* monoclinic hafnium dioxide, Mg(Hf)–Sn(Hf) complex, charge -2, atom: O with 2 Hf at 2.09 to 2.21 Å, 1 Sn at 2.12 Å and 1 Mg at 2.28 Å, 2.1 Å from the defect: DFT (r2SCAN) Bader charge of O (ground state) -1.36 e, change in the Bader charge of O (from the perfect crystal) -0.01 e
* clean hexagonal La₂O₃(0001), O atom (in C5H7O2; bonded to C, and to 2 La of the surface) of reacted acetylacetone (enol) (split into C5H7O2 (on La) and H (on O)), surface coverage 0.83 nm⁻²: r2SCAN on r2SCAN+rVV10 geometries (remark: other products may be lower) Bader charge of O (ground state) -1.26 e
* (101) face of alpha-cristobalite SiO₂ carrying 4.9 hydroxyls per square nanometre as single silanols, O atom (in F4HO2W; bonded to H and O; donating an H bond to O) of the adsorbed product of the step O-WF5* + H2O2 → O-WF4(OOH)* + HF (earlier: WF6 binds at O-H and loses F as HF), surface coverage 0.61 nm⁻²: r2SCAN on r2SCAN+rVV10 geometries (remark: the product may have lower forms; less sure, as electrons probably drifted into a level that the hole pulls down) Bader charge of O (with the core hole, counting its charge) -0.34 e, adsorbate's gain of Bader electrons with the core hole (which overstates the charge transfer) 0.21
* hydroxylated α-Al2O3(0001), with 15.3 bridging OH per nm², O atom (in C4H10AlO4; bonded to C and Al; accepting an H bond from O) of the adsorbed product of the step O-AlMe(OiPr)* + O3 → O-Al(OiPr)(OOOMe)* (earlier: AlMe2(OiPr) monomer binds at O-H and loses Me as CH4), coverage 0.73 per nm²: r2SCAN on r2SCAN+rVV10 geometries (remark: the product may have lower forms) Bader charge of O (ground state) -1.36 e, Bader charge of O (with the core hole, counting its charge) -0.77 e, adsorbate's gain of Bader electrons with the core hole (which overstates the charge transfer) 0.12
* cubic Y2O3 (Ia-3), Zr on Y's site next to a vacancy of O, charge +1, on the Y site with 6 O at 2.25 to 2.33 Å: DFT (r2SCAN) Bader charge of O (one atom 3.3 Å from the defect's centre) -1.47 e, Bader charge of Y (one atom 3.6 Å from the defect's centre) 2.20 e, Bader charge of O (mean over 2 atoms 3.6 Å from the defect's centre) -1.48 e, Bader charge of O (one atom 3.8 Å from the defect's centre) -1.47 e, Bader charge of Y (one atom 3.9 Å from the defect's centre) 2.20 e, Bader charge of O (one atom 4.5 Å from the defect's centre) -1.47 e
* monoclinic zirconium oxide (P2₁/c, No. 14), Hf(Zr)–Ta(Zr) complex, q = +1: DFT (r2SCAN) Bader charge of O (mean over 2 atoms 3.1 Å from the defect's centre) -1.31 e, Bader charge of Zr (one atom 3.2 Å from the defect's centre) 2.67 e, Bader charge of O (one atom 3.2 Å from the defect's centre) -1.30 e, Bader charge of O (one atom 3.7 Å from the defect's centre) -1.32 e, Bader charge of O (one atom 3.9 Å from the defect's centre) -1.35 e, Bader charge of Zr (one atom 4.4 Å from the defect's centre) 2.67 e